Simulation summary

According to PBEsol, EuZn$_2$Sn$_2$(100) surface (space group P4/nmm) (4.5 Å film) has a WF of 4.06 eV.
According to r²SCAN, the point defect Zr$_\text{Ta}^{0}$ (site 2 of 2) in ZrTa$_3$C$_4$ (space group I4/mmm) (40-atom cell) has a density of states N(E) averaged over approximately E$_F$ ± 0.4 eV of 0.275 states/eV per atom.
At the LAK level, the point defect Mg$_\text{Sb}^{0}$ in Mg$_2$Pd$_3$Sb (space group P$\bar{3}$m1) (36-atom cell, from the pure elements) (remark: doubtful: it includes the strain energy of another functional's geometry) shows an energy of formation of -0.73 eV.
At the HSE12s level, Cs2Cu3HfF12 (space group R-3m) (remark: not the ground state; doubtful) shows a calculated max. energy gap near E$_F$ of 6.242 eV.
At the PBEsol level, La$_2$ZnPtO$_6$(11$\bar{2}$0) surface (space group R$\bar{3}$) (11.4 Å film) shows a conduction band minimum below the vacuum level of 4.81 eV.
According to SG4, the point defect Te$_\text{Cu}$ in cupric oxide (space group P4$_2$/mmc) (1 in 16) has a density of states N(E) averaged over approximately E$_F$ ± 0.4 eV of 0.600 states/eV per atom.
At the PBEsol level, the point defect V$_\text{Mn}^{0}$ in Ca$_3$MnNiO$_6$ (space group R$\bar{3}$c) (44-atom cell) (remark: not the ground state; doubtful: the moment doesn't fit the electron count, so bands are partly filled on this k-mesh) shows a total magnetization of the cell of 17.2 μ_B and a largest local magnetic moment (spin contribution) of 2.302 μ_B.
At the HSE06 level, the point defect As$_\text{Al}$ (site 1 of 2) in D022 niobium trialuminide (1 in 27) shows a density of states N(E) averaged over approximately E$_F$ ± 0.4 eV of 0.170 states/eV per atom.
At the optB88-vdW level, HfSTe (space group P$\bar{3}$m1) (remark: doubtful) shows a density of states N(E) averaged over approximately E$_F$ ± 0.4 eV of 0.253 states/eV per atom.
At the PBEsol level, W substituting for V in gamma-VH2 (space group Fm-3m) (1 in 16) shows a density of states N(E) averaged over approximately E$_F$ ± 0.4 eV of 0.497 states/eV per atom.
According to PBEsol, ordered CdSe$_{0.5}$Te$_{0.5}$(100) surface (space group P4/nmm) (8.3 Å film) has an E$_{surf}$ of 0.18 J m⁻².
According to PBEsol+SOC, the (100) surface of Ni5O8 (space group C2/m) (4.5 Å film) (remark: not the ground state) has a magnetic moment per atom of 0.31 μB per atom.